Simulation summary

| formula | space group | system | method | remark | result |
|---|---|---|---|---|---|
| Ag3AsS4 | Pmn21 | Cu substituting for As, 1 in 4 | HLE16 | - | calculated largest Eg near the Fermi energy 0.884 eV; calculated energy separation between the highest filled and lowest empty states 0.000 eV |
| CaV2O5 | Pmmn | N-on-O substitution (N_O) (next to 1 V), 1 out of 20 | GGA-PBEsol | not the ground state; doubtful | calculated largest Eg near the Fermi energy 1.290 eV |